Computed values

- CaPd2GeSi (I4mm): v2-sregTM density of states within about 0.2 eV of the Fermi level 0.524 states/eV per atom
- TiAu2Zn2 (Cmcm): vdW-DF-cx density of states within about 0.2 eV of the Fermi level 0.410 states/eV per atom
- Hf2NiGe2 (C2/m): GAM density of states within about 0.2 eV of the Fermi level 0.515 states/eV per atom
- Fe2Co (P-3m1): DFT-r2SCAN density of states within about 0.2 eV of the Fermi level 0.344 states/eV per atom, spin polarisation near the Fermi level -24.82 %, largest spin moment on one atom 2.946 μB